First-principles data

orthorhombic Sm₂Ir₃Ge₅ [Ibam] | DFT-r2SCAN | 4p orbital population per Ge atom (occupied states) 2.7 | occupied Ge 4p band center relative to the Fermi level -3.95 eV
hexagonal Y₄P₃Te [P6₃/mmc] | DFT-r2SCAN | 4d orbital population per Y atom (occupied states) 2.0 | 3p orbital population per P atom (occupied states) 4.0 | occupied P 3p band center relative to the Fermi level -3.08 eV | 5s orbital population per Te atom (occupied states) 1.7 | occupied Te 5s band center relative to the Fermi level -12.29 eV | 5p orbital population per Te atom (occupied states) 4.6
tetragonal La₂Pt₃Ga₄Al [P4̄m2] | DFT-r2SCAN | 5d orbital population per La atom (occupied states) 2.0 | occupied La 5d band center relative to the Fermi level -2.56 eV | 4f orbital population per La atom (occupied states) 0.2 | occupied La 4f band center relative to the Fermi level -1.88 eV | 5d orbital population per Pt atom (occupied states) 8.9 | occupied Pt 5d band center relative to the Fermi level -3.51 eV
trigonal Bi₂Ge₂Se₅ [P3̄m1] | r²SCAN+rVV10 | 4p orbital population per Se atom (occupied states) 4.4 | band center ε_4p − E_VBM of occupied Se states -2.84 eV
orthorhombic LiSb₃O₄I₂ [Amm2] | DFT-r2SCAN | 5p orbital population per I atom (occupied states) 5.4 | band center ε_5p − E_VBM of occupied I states -1.70 eV
monoclinic Bi₂(SeO₃)₃ [P2₁/c] | DFT-r2SCAN | 2p orbital population per O atom (occupied states) 4.9 | band center ε_2p − E_VBM of occupied O states -2.67 eV
monoclinic Ti₃NiPd₃As₄ [Pm] | DFT-r2SCAN | 3d orbital population per Ti atom (occupied states) 2.9 | occupied Ti 3d band center relative to the Fermi level -2.27 eV | 3d orbital population per Ni atom (occupied states) 8.9 | occupied Ni 3d band center relative to the Fermi level -2.19 eV | 4d orbital population per Pd atom (occupied states) 9.1 | occupied Pd 4d band center relative to the Fermi level -3.97 eV
orthorhombic LaNiIn₄ [Cmcm] | DFT-r2SCAN | 5d orbital population per La atom (occupied states) 2.3 | occupied La 5d band center relative to the Fermi level -2.31 eV | 4f orbital population per La atom (occupied states) 0.2 | occupied La 4f band center relative to the Fermi level -1.30 eV | 3d orbital population per Ni atom (occupied states) 8.9 | occupied Ni 3d band center relative to the Fermi level -1.84 eV
monoclinic Y₂NiFeO₆ [P2₁/c] | r²SCAN+U | 4d orbital population per Y atom (occupied states) 1.2 | occupied Y 4d band center relative to the Fermi level -3.77 eV | 3d orbital population per Ni atom (occupied states) 8.1 | occupied Ni 3d band center relative to the Fermi level -3.67 eV | 3d orbital population per Fe atom (occupied states) 5.6 | occupied Fe 3d band center relative to the Fermi level -6.40 eV
monoclinic P₂Te₂O₉ [Cc] | DFT-r2SCAN | 3p orbital population per P atom (occupied states) 1.0 | band center ε_3p − E_VBM of occupied P states -5.44 eV | 5s orbital population per Te atom (occupied states) 1.6 | band center ε_5s − E_VBM of occupied Te states -8.22 eV | 5p orbital population per Te atom (occupied states) 1.8 | band center ε_5p − E_VBM of occupied Te states -5.36 eV
Na2AcOsO6 [P21/c] | DFT-r2SCAN | 2p orbital population per O atom (occupied states) 4.8 | occupied O 2p band center relative to the Fermi level -3.43 eV
orthorhombic MgGaBO₄ [Cmcm] | DFT-r2SCAN | 4s orbital population per Ga atom (occupied states) 0.5 | band center ε_4s − E_VBM of occupied Ga states -6.12 eV | 4p orbital population per Ga atom (occupied states) 0.8 | band center ε_4p − E_VBM of occupied Ga states -4.15 eV | 2p orbital population per B atom (occupied states) 1.0 | band center ε_2p − E_VBM of occupied B states -5.28 eV
tetragonal LaNiGa₂Al₄ [P4/mmm] | DFT-r2SCAN | 5d orbital population per La atom (occupied states) 2.2 | occupied La 5d band center relative to the Fermi level -2.71 eV | 4f orbital population per La atom (occupied states) 0.2 | occupied La 4f band center relative to the Fermi level -1.56 eV | 3d orbital population per Ni atom (occupied states) 8.9 | occupied Ni 3d band center relative to the Fermi level -2.55 eV
rhombohedral Y₈InSb₃Te₄ [R3̄m] | r²SCAN+rVV10 | 4d orbital population per Y atom (occupied states) 2.1 | occupied Y 4d band center relative to the Fermi level -2.95 eV | 5s orbital population per In atom (occupied states) 1.2 | occupied In 5s band center relative to the Fermi level -5.58 eV | 5p orbital population per In atom (occupied states) 2.6 | occupied In 5p band center relative to the Fermi level -1.24 eV
monoclinic Ba₂(CN₂)BrCl [Cm] | r²SCAN+rVV10 | 5p orbital population per Ba atom (occupied states) 6.0 | band center ε_5p − E_VBM of occupied Ba states -11.36 eV | 2p orbital population per C atom (occupied states) 2.0 | band center ε_2p − E_VBM of occupied C states -4.06 eV | 2p orbital population per N atom (occupied states) 4.2 | band center ε_2p − E_VBM of occupied N states -2.30 eV
hexagonal LaNi₆Si₄ [P6̄m2] | DFT-r2SCAN | 5d orbital population per La atom (occupied states) 2.6 | occupied La 5d band center relative to the Fermi level -3.27 eV | 4f orbital population per La atom (occupied states) 0.2 | occupied La 4f band center relative to the Fermi level -2.30 eV | 3d orbital population per Ni atom (occupied states) 8.9 | occupied Ni 3d band center relative to the Fermi level -2.40 eV